Crystal	System	Theory	Remark	Result
the aqueous cleavage of the Si-O bond of Si(OH)F2-OSiH3 (a cluster model of SiO2) by water (helped by ethylenediamine)	3 further explicit waters, etchant at 1 mol/L, an alternative to the lowest path found, associative path	LC-ωPBE-D3(BJ)/SMD//B3LYP-D4	this method missed its lab check	free energy of activation ΔG_act (25 °C, max. rise from reactants or any prior minimum) 49.1 kJ/mol
Si–Si bond cleavage by water in the presence of aqueous ethylenediamine in the Si model cluster SiH2(SiH3)-SiH3	associative pathway, 3 additional explicit waters, etchant concentration 1 mol/L	LC-ωPBE-D3(BJ)/SMD//B3LYP-D4	this method missed its lab check	free energy of activation ΔG_act (25 °C, max. rise from reactants or any prior minimum) 81.2 kJ/mol; log10 k (Eyring, per bond, k in s⁻¹, 25 °C, 1 M etchant) -1.4